Calculated properties

Formula & Symmetry & Case & Method & Remark & Result \\
\hline
Li$_{2}$CuRhO$_{4}$ & P2/m & neutral V$_{\mathrm{Rh}}$, 32-atom supercell & PBEsol & doubtful: the cell isn't fully relaxed & DOS near E$_{F}$ (about ±0.4 eV) 0.474 states/eV per atom; electron spin polarization in an energy window around E$_{F}$ -7.80 %; total spin magnetic moment of the cell 2.906 μB; maximum spin magnetic moment on a single atom 0.496 μB \\
SrCu$_{2}$O$_{3}$ & Cmmm & - & BEEF-vdW & - & DOS near E$_{F}$ (about ±0.4 eV) 0.309 states/eV per atom \\
Hf$_{2}$CN & I4$_{1}$/amd & - & PBEsol & - & DOS near E$_{F}$ (about ±0.4 eV) 0.218 states/eV per atom \\
BaAu$_{2}$GaGe & I$\bar{4}$m2 & - & SG4 & - & DOS near E$_{F}$ (about ±0.4 eV) 0.479 states/eV per atom \\